Task: estimate the DFT (LDA) result for BaSr2Cu in R3m.
Answer: density of electronic states g(E) within roughly 0.4 eV on either side of the Fermi level 1.070 states/eV per atom

Task: estimate the DFT (r2SCAN) result for Fe substituting for Pt in Pt2CuAl2 in P4/mbm (1 in 12).
Answer: cell length a 7.204 angstrom, lattice parameter c 2.811 angstrom, doped-site bond distance d_avg, averaged over the 11 nearest neighbours 2.584 angstrom and relative change in mean atomic volume -1.245 %

Q: What does DFT (r2SCAN) give for the (100) surface plane of tetragonal Pt2AgZn2 in P4/mbm, #127 (3.7 Å thick film)?
A: The work function is 4.8 eV.

Q: What does DFT (r2SCAN) give for silicon at the tin position in Heusler TiNi2Sn (1 out of 8)?
A: The density of electronic states g(E) within roughly 0.4 eV on either side of the Fermi level is 0.604 states/eV per atom.

Q: What does HSEsol give for the (010) surface of Sc2AlNbO7 in Cm (13.3 Å film)?
A: The calculated Eg (direct) is 5.409 eV.

Q: What does PET-OMat-S (machine-learned potential) give for tetragonal LaRuNAs in P4/nmm, #129 (remark: without LO-TO splitting)?
A: The top zone-centre optical mode is 603 cm^-1.

Task: estimate the SOGGA11 result for silver at the gold position (next to 12 Au) in cubic RhAu7 in Fm-3m, #225 (1 out of 28).
Answer: density of electronic states g(E) within roughly 0.4 eV on either side of the Fermi level 0.597 states/eV per atom

Q: What does BEEF-vdW give for Nb4Co3Ni3Al2 in Pm?
A: The formation energy per atom is -0.3 eV/atom.

Task: estimate the hybrid DFT (HSE06) result for trigonal TaWMo2C4 in P3m1, #156.
Answer: density of electronic states g(E) within roughly 0.2 eV on either side of the Fermi level 0.256 states/eV per atom

Task: estimate the r²SCAN+D3(BJ)+SOC result for orthorhombic Ti3Sn.
Answer: calculated band gap Eg 0.0 eV

Q: What does r²SCAN+rVV10 give for monoclinic SnPb3Se4 in Cm, #8?
A: The calculated band gap Eg is 0.0 eV.

Q: What does r²SCAN+rVV10 give for the (100) surface plane of tetragonal TaRuO4 in I41md, #109 (10.2 Å thick film)?
A: The total magnetic moment per atom is 0.2 μB per atom.